When CdS [Imm2] is calculated with r2SCAN+rVV10, the shear modulus is 9 GPa and the modulus of elasticity is 24 GPa. In experiments on CdS (P63mc), the shear modulus is 15 GPa and the Young's modulus is 42 GPa.

We ran r2SCAN+rVV10 on BiTlCs2S3 [Pnma] and found that its calculated E_gap is 2.42 eV.

When BiAlS3 [Cm] is calculated with r2SCAN+rVV10, the calculated density is 4.61 g/cc, the energy relative to competing phases is 29 meV per atom and the atomization energy per atom is 3.92 eV per atom.

We ran HSE on Sc4Sr3O9 [R3] and found that its calculated smallest direct gap is 5.40 eV.

We ran r²SCAN on ZrSm2PbO7 [Pmm2] and found that its calculated density is 7.69 g/cc.

We ran r²SCAN on Nb2MgO4 [Pnnm] and found that its area-weighted mean surface energy from the Wulff construction is 1.77 J m⁻², its largest {hkl} Wulff area fraction is 31 %, its degree of flatness of the equilibrium particle shape is 1.14, its elongation of the Wulff shape is 1.01, its Wulff shape sphericity Ψ is 0.93 and its formation energy ΔEf for a 5 nm crystallite is -2.592 eV per atom.

When GaMoTaB3 [Cmcm] is calculated with r²SCAN, the shear modulus is 172 GPa and the modulus of elasticity is 423 GPa.

When GaOHF2 [Pnma] is calculated with r²SCAN, the mean atomic volume is 9.7 Å3/atom.

We ran r2SCAN+rVV10 on TaSc3C3 [P21/m] and found that its shear modulus is 115 GPa and its modulus of elasticity is 276 GPa.

We ran r2SCAN with the RPA's correction on a neutral O vacancy defect in cubic barium stannate and found that its oxygen vacancy energy E_vac with the random-phase approximation (RPA) correction is 4.73 eV.

We ran r2SCANh on BiAl8Zn8As7S8 [R3m] and found that its calculated band gap in the presence of spin-orbit coupling is 1.21 eV, its calculated density is 4.13 g/cc and its energy relative to competing phases is 31 meV per atom.

We ran RPBE on the (111) surface of Zr4Os7Ge6 [Im-3m] and found that its adsorption energy of intact N2 (RPBE) is -0.84 eV.

When Bi4Ti3O12 (bismuth titanate) [I-43d] is calculated with r2SCANh, the calculated smallest direct gap is 5.07 eV, the calculated band gap in the presence of spin-orbit coupling is 4.37 eV, the calculated density is 6.21 g/cc and the energy relative to competing phases is 28 meV per atom. Experiment gives Bi4Ti3O12 (orthorhombic, Aea2) a density of 7.85 g/cm³. Experiment gives Bi4Ti3O12 (phase not stated) a band gap of 3.1 eV.

When a (10-11) slab of Pd3Te2 [R32] is calculated with r²SCAN, the surface energy per unit area is 0.55 J m⁻².

We ran r²SCAN on a (111) slab of Al9Ru16Ta7 [Fm-3m] and found that its surface energy per unit area is 3.31 J m⁻².

We ran r²SCAN on TiTa3Pt8 [Amm2] and found that its shear modulus is 88 GPa and its modulus of elasticity is 237 GPa.

We ran HSE on AcLaN2 [Pc] and found that its calculated E_gap is 1.22 eV.

When CoZnNa2O4 [P2/c] is calculated with r²SCAN, the total magnetic moment per atom is 0.00 μB per atom.

When Ti6Ba4HO13 [I4/mmm] is calculated with r²SCAN, the mean atomic volume is 12.7 Å3/atom.

We ran r2SCAN+rVV10 on CsGe4Nb16Te16 [P4/m] and found that its total magnetic moment per atom is 0.00 μB per atom.

When ordered Sn0.75Ge0.25O2 [P-421m] is calculated with r²SCAN, the formation energy from the elements is -1.82 eV per atom.

We ran r2SCAN+U on a (11-23) slab of V4Mn3Ni3O16 [R32] and found that its surface energy per unit area is 1.01 J m⁻².

When TaGe2 (tantalum digermanide) [P6222] is calculated with GGA-PBEsol, the shear modulus is 116 GPa and the modulus of elasticity is 283 GPa.

When Mo2Ni5TeO14 [R3] is calculated with r2SCAN+U+rVV10 (remark: the magnetic order is undecided), the total magnetic moment per atom is 0.09 μB per atom.